Compound & System & Method & Remark & ZPE correction to the activation energy from the adsorbed state [eV] \\
\hline
Cl-terminated Si(100)-(2×1), one Cl per dimer atom & etch step (*Si)GeCl3 + Cl(g) → *Si• + GeCl4(g) (Cl• breaking the last Ge-Si back bond, from the Ge side; once the site has reacted with 2 Cl2; Ge in place of the reacting Si atom), in-plane supercell area: 1.18 nm2 & r²SCAN+rVV10 & includes the strain of a crowded layer & -0.01 \\